Calculated properties

Q: What does HSE06 hybrid DFT give for a complex of Mg substituting for Al and C substituting for N in wurtzite AlN (charge +1, spin 1/2, about C1 symmetry, nucleus: Mg with 3 N at 1.99 to 2.05 Å and 1 C at 2.37 Å, part of the defect, 2.37 Å from the atom with the most spin) (remark: this charge is never the stable one; the isotropic part lacks core polarization)?
A: The magnesium-25 hyperfine interaction along the principal axis of weakest coupling is -2.94 MHz, the ²⁵Mg HFC principal component Aii (middle in magnitude) is -2.98 MHz and the principal value of A(²⁵Mg) with the greatest magnitude is -7.66 MHz.

Q: What does HSE06 hybrid DFT give for a complex of N substituting for O and Mg substituting for Hf in ordered Hf₀.₅Zr₀.₅O₂ (Pc) (polar orthorhombic phase, Hf and Zr in alternate (001) planes, charge +2, spin 1/2, on the O site with 2 Hf and 1 Zr at a mean 2.11 Å, about C1 symmetry, nucleus: Mg with 6 O at 1.93 to 2.33 Å and 1 N at 2.30 Å, part of the defect, 2.3 Å from the atom with the most spin) (remark: the isotropic part lacks core polarization)?
A: The magnesium-25 hyperfine interaction along the principal axis of weakest coupling is 1.40 MHz, the ²⁵Mg HFC principal component Aii (middle in magnitude) is 1.57 MHz and the principal value of A(²⁵Mg) with the greatest magnitude is 2.02 MHz.